Simulation summary

Calculations on a (112)-oriented surface of Sc2Ni3Pt3 (space group Pmmm, No. 47) (Sc2Ni3Pt3 termination above Sc2Ni3Pt3) with r²SCAN yield a work function of 4.45 eV.
With r2SCAN+rVV10 with HSE06 band edges, we obtain for a F vacancy in BaTe2F10 (space group C2/c, No. 15) (on the 8f position with (x, y, z) = (0.17, 0.1, 0.46)) (remark: further charges may be stable) a PL band width W(300 K) for hole capture by the -1 state of 0.68 eV.